Calculated properties

1. cubic Fe₅Co₃ intermetallic [No. 229]: DFT (r2SCAN) wavelength of the dip in R(λ) 530 nm, reflectance at the local minimum of the reflection spectrum 50 %
2. orthorhombic scandium zinc carbide (Sc₃ZnC) [No. 74]: DFT (r2SCAN) wavelength of the dip in R(λ) 650 nm, reflectance at the local minimum of the reflection spectrum 41 %
3. hexagonal tin tantalum sulfide (SnTaS₂) [No. 187]: DFT (r2SCAN) wavelength of the dip in R(λ) 490 nm, reflectance at the local minimum of the reflection spectrum 34 %
4. rhombohedral Li₃Si₉B₃₆C [No. 160]: DFT (r2SCAN) wavelength of the dip in R(λ) 720 nm, reflectance at the local minimum of the reflection spectrum 13 %